[r2SCAN] stannite Cu2BeSnS4, at a temperature of 300 K: lattice thermal conductivity along the a axis within a single 100 nm grain = 3.3 W/mK, intragrain lattice thermal conductivity along b for a grain size of 100 nm = 3.3 W/mK, grain-interior phonon thermal conductivity parallel to c at 100 nm grain size = 2.7 W/mK
[r2SCAN] Ba5Y8Zn4O21 (I4/m), at 600 K: lattice thermal conductivity along the a axis within a single 100 nm grain = 1.6 W/mK, intragrain lattice thermal conductivity along b for a grain size of 100 nm = 1.6 W/mK, grain-interior phonon thermal conductivity parallel to c at 100 nm grain size = 2.1 W/mK